tetragonal (P42/nmc) phase of Hf0.75Zr0.25O2 doped with Al on 12.5% of cation sites, with 3.12% of the O sites vacant for charge compensation, fully relaxed, single Hf21Zr7Al4O62 SQS by r2SCAN+rVV10 (remark: the tetragonal cell is distorted, and is tetragonal only on average) => mean Z* of Al 3.20 e, mean Z* of Hf 5.13 e, mean Z* of Zr 5.23 e, mean Z* of O -2.53 e
wurtzite AlN with Hf on 6.25% of the cation sites and compensating vacancies on 2.08% of the cation sites, stress-free, one quasi-random Al44Hf3N48 cell by r2SCAN+rVV10 => mean basal-plane Born effective charge of Al (⊥ c) 2.56 e, average cc component of the Born effective charge tensor of Al 2.71 e, mean basal-plane Born effective charge of Hf (⊥ c) 3.49 e, average cc component of the Born effective charge tensor of Hf 4.00 e, mean basal-plane Born effective charge of N (⊥ c) -2.56 e, average cc component of the Born effective charge tensor of N -2.73 e
wurtzite AlN with La on 8.33% of the cation sites, with the dopants filling whole columns along c, stress-free, Al44La4N48 cell by r2SCAN+rVV10 => mean basal-plane Born effective charge of Al (⊥ c) 2.57 e, average cc component of the Born effective charge tensor of Al 2.64 e, mean basal-plane Born effective charge of La (⊥ c) 3.88 e, average cc component of the Born effective charge tensor of La 4.21 e, mean basal-plane Born effective charge of N (⊥ c) -2.68 e, average cc component of the Born effective charge tensor of N -2.77 e
wurtzite AlN co-doped with Ca (25% of cation sites) and Hf (25% of cation sites), fully relaxed, single Al24Ca12Hf12N48 SQS by r2SCAN+rVV10 => mean basal-plane Born effective charge of Al (⊥ c) 2.67 e, average cc component of the Born effective charge tensor of Al 2.79 e, mean basal-plane Born effective charge of Ca (⊥ c) 2.19 e, average cc component of the Born effective charge tensor of Ca 2.25 e, mean basal-plane Born effective charge of Hf (⊥ c) 3.50 e, average cc component of the Born effective charge tensor of Hf 3.79 e
tetragonal (P42/nmc) ZrO2 with Al on 6.25% of the cation sites and compensating vacancies on 1.56% of the O sites, clamped to the polar phase's (111) plane at +3% biaxial strain, in its own lowest orientation, one quasi-random Zr30Al2O63 cell by r2SCAN+rVV10 (remark: the tetragonal cell is distorted, and is tetragonal only on average) => mean Z* of Al 3.22 e, mean Z* of Zr 5.31 e, mean Z* of O -2.63 e
wurtzite AlN with Ca on 16.7% of the cation sites and Zr on 16.7% of the cation sites, (0001) film at +2% biaxial strain, one quasi-random Al32Ca8Zr8N48 cell by r2SCAN+rVV10 => mean basal-plane Born effective charge of Al (⊥ c) 2.65 e, average cc component of the Born effective charge tensor of Al 2.77 e, mean basal-plane Born effective charge of Ca (⊥ c) 2.14 e, average cc component of the Born effective charge tensor of Ca 2.26 e, mean basal-plane Born effective charge of Zr (⊥ c) 3.76 e, average cc component of the Born effective charge tensor of Zr 4.15 e
wurtzite Al0.75Sc0.25N doped with 16.7% Gd on the cation sites, fully relaxed, single Al28Sc12Gd8N48 SQS by r2SCAN+rVV10 => mean basal-plane Born effective charge of Al (⊥ c) 2.66 e, average cc component of the Born effective charge tensor of Al 2.74 e, mean basal-plane Born effective charge of Gd (⊥ c) 3.22 e, average cc component of the Born effective charge tensor of Gd 3.39 e, mean basal-plane Born effective charge of Sc (⊥ c) 3.04 e, average cc component of the Born effective charge tensor of Sc 3.32 e
wurtzite Al0.67Sc0.33N with Zn on 8.33% of the cation sites and O on 8.33% of the anion sites, stress-free, one quasi-random Al28Sc16Zn4N44O4 cell by r2SCAN+rVV10 => mean basal-plane Born effective charge of Al (⊥ c) 2.64 e, average cc component of the Born effective charge tensor of Al 2.76 e, mean basal-plane Born effective charge of Sc (⊥ c) 3.04 e, average cc component of the Born effective charge tensor of Sc 3.40 e, mean basal-plane Born effective charge of Zn (⊥ c) 1.88 e, average cc component of the Born effective charge tensor of Zn 1.93 e
wurtzite AlN co-doped with Mg (8.33% of cation sites) and Zr (8.33% of cation sites), fully relaxed, single Al40Mg4Zr4N48 SQS by r2SCAN+rVV10 => mean basal-plane Born effective charge of Al (⊥ c) 2.57 e, average cc component of the Born effective charge tensor of Al 2.73 e, mean basal-plane Born effective charge of Mg (⊥ c) 1.83 e, average cc component of the Born effective charge tensor of Mg 2.07 e, mean basal-plane Born effective charge of Zr (⊥ c) 3.81 e, average cc component of the Born effective charge tensor of Zr 4.20 e
wurtzite AlN with In on 25% of the cation sites, stress-free, one quasi-random Al36In12N48 cell by r2SCAN+rVV10 => mean basal-plane Born effective charge of Al (⊥ c) 2.57 e, average cc component of the Born effective charge tensor of Al 2.69 e, mean basal-plane Born effective charge of In (⊥ c) 2.67 e, average cc component of the Born effective charge tensor of In 2.90 e, mean basal-plane Born effective charge of N (⊥ c) -2.60 e, average cc component of the Born effective charge tensor of N -2.75 e
ZrO2 in the monoclinic P21/c phase with cation-site fractions of 6.25% Al and 3.12% Ce and a compensating O-site vacancy fraction of 1.56%, fully relaxed, single Zr29Al2CeO63 SQS by r2SCAN+rVV10 => mean Z* of Al 3.40 e, mean Z* of Zr 5.27 e, mean Z* of Ce 5.49 e, mean Z* of O -2.62 e
wurtzite AlN co-doped with Mg (8.33% of cation sites) and Hf (8.33% of cation sites), (0001) epitaxial film, -3% biaxial strain, alloy modeled by one Al40Mg4Hf4N48 SQS by r2SCAN+rVV10 => mean basal-plane Born effective charge of Al (⊥ c) 2.55 e, average cc component of the Born effective charge tensor of Al 2.69 e, mean basal-plane Born effective charge of Mg (⊥ c) 1.83 e, average cc component of the Born effective charge tensor of Mg 2.02 e, mean basal-plane Born effective charge of Hf (⊥ c) 3.58 e, average cc component of the Born effective charge tensor of Hf 3.88 e